| formula | space group | functional | result |
|---|---|---|---|
| CmSiO₄ | No. 141 | DFT-r2SCAN | Cm 6d electron count per atom (filled states) 1.3; occupied Cm 6d band center relative to the Fermi level -3.24 eV; Cm 5f electron count per atom (filled states) 6.9; occupied Cm 5f band center relative to the Fermi level -1.25 eV; number of electrons in occupied 3p states per Si atom 0.8; occupied Si 3p band centre relative to EF -4.10 eV |
| Pd₉GaSb₂ (palladium gallium antimonide) | No. 123 | DFT-r2SCAN | number of electrons in occupied 4d states per Pd atom 9.3; occupied Pd 4d band centre relative to EF -3.11 eV; number of electrons in occupied 4s states per Ga atom 1.3; occupied Ga 4s band centre relative to EF -6.64 eV; number of electrons in occupied 4p states per Ga atom 1.9; occupied Ga 4p band centre relative to EF -4.14 eV |
| Rb2ZrF6 | P-3m1 | DFT-r2SCAN | number of electrons in occupied 4p states per Rb atom 6.0; occupied Rb 4p band centre relative to the VBM -6.25 eV; number of electrons in occupied 4d states per Zr atom 1.5; occupied Zr 4d band centre relative to the VBM -1.93 eV; number of electrons in occupied 2p states per F atom 5.6; occupied F 2p band centre relative to the VBM -0.87 eV |
| Pd-Cu-Au compound PdCu₂Au₉ | No. 123 | DFT-r2SCAN | number of electrons in occupied 4d states per Pd atom 9.5; occupied Pd 4d band centre relative to EF -2.12 eV; number of electrons in occupied 3d states per Cu atom 9.8; occupied Cu 3d band centre relative to EF -2.25 eV; number of electrons in occupied 5d states per Au atom 9.8; occupied Au 5d band centre relative to EF -4.43 eV |
| CoNi₂CuN (cobalt nickel copper nitride) | No. 123 | DFT-r2SCAN | number of electrons in occupied 3d states per Co atom 7.6; occupied Co 3d band centre relative to EF -2.75 eV; number of electrons in occupied 3d states per Ni atom 8.8; occupied Ni 3d band centre relative to EF -2.00 eV; number of electrons in occupied 3d states per Cu atom 9.8; occupied Cu 3d band centre relative to EF -2.50 eV |
| Y2CrZnC | P4/mmm | DFT-r2SCAN | number of electrons in occupied 4d states per Y atom 2.2; occupied Y 4d band centre relative to EF -2.15 eV; number of electrons in occupied 3d states per Cr atom 4.9; occupied Cr 3d band centre relative to EF -2.40 eV; number of electrons in occupied 3d states per Zn atom 9.9; occupied Zn 3d band centre relative to EF -7.14 eV |
| Bi2FeHfO6 | P21/c | r2SCAN+U | number of electrons in occupied 5d states per Hf atom 1.7; occupied Hf 5d band centre relative to the VBM -4.58 eV; number of electrons in occupied 2p states per O atom 5.0; occupied O 2p band centre relative to the VBM -3.57 eV |
| FeRu3 | Pmmn | DFT-r2SCAN | number of electrons in occupied 3d states per Fe atom 6.6; occupied Fe 3d band centre relative to EF -3.15 eV; number of electrons in occupied 4d states per Ru atom 7.2; occupied Ru 4d band centre relative to EF -3.21 eV |
| Ga2Se3 | I41md | r2SCAN+rVV10 | number of electrons in occupied 4s states per Ga atom 1.0; occupied Ga 4s band centre relative to the VBM -6.90 eV; number of electrons in occupied 4p states per Ga atom 1.7; number of electrons in occupied 4p states per Se atom 4.4; occupied Se 4p band centre relative to the VBM -2.36 eV |
| CuCrSnSe₄ (copper chromium tin selenide) | No. 74 | DFT-r2SCAN | number of electrons in occupied 5p states per Sn atom 2.0; number of electrons in occupied 4p states per Se atom 4.6; occupied Se 4p band centre relative to the VBM -3.11 eV |
| YGaGe (yttrium gallium germanide) | No. 156 | DFT-r2SCAN | number of electrons in occupied 4d states per Y atom 2.1; occupied Y 4d band centre relative to EF -2.88 eV; number of electrons in occupied 4s states per Ga atom 1.1; occupied Ga 4s band centre relative to EF -7.64 eV; number of electrons in occupied 4p states per Ga atom 2.2; occupied Ga 4p band centre relative to EF -4.12 eV |
| BaLaZn₂Si₂ (barium lanthanum zinc silicide) | No. 164 | DFT-r2SCAN | number of electrons in occupied 3d states per Zn atom 9.9; occupied Zn 3d band centre relative to EF -7.51 eV; number of electrons in occupied 3p states per Si atom 3.8; occupied Si 3p band centre relative to EF -2.12 eV |
| Ca-Mg-In-Sn compound CaMgInSn | No. 47 | DFT-r2SCAN | number of electrons in occupied 5s states per In atom 1.5; occupied In 5s band centre relative to EF -5.30 eV; number of electrons in occupied 5p states per In atom 2.6; occupied In 5p band centre relative to EF -2.44 eV; number of electrons in occupied 5s states per Sn atom 1.6; occupied Sn 5s band centre relative to EF -7.18 eV |
| CrGeOS | No. 160 | r2SCAN+rVV10 | number of electrons in occupied 3d states per Cr atom 4.5; occupied Cr 3d band centre relative to EF -2.37 eV; number of electrons in occupied 4s states per Ge atom 1.6; occupied Ge 4s band centre relative to EF -7.10 eV; number of electrons in occupied 4p states per Ge atom 1.9; occupied Ge 4p band centre relative to EF -3.75 eV |
| SnB₂O₃F₂ | No. 157 | DFT-r2SCAN | number of electrons in occupied 2p states per O atom 4.9; occupied O 2p band centre relative to the VBM -4.21 eV; number of electrons in occupied 2p states per F atom 5.5; occupied F 2p band centre relative to the VBM -4.59 eV |
| RbLaTiS4 | P21/m | r2SCAN+rVV10 | number of electrons in occupied 3p states per S atom 4.7; occupied S 3p band centre relative to the VBM -1.57 eV |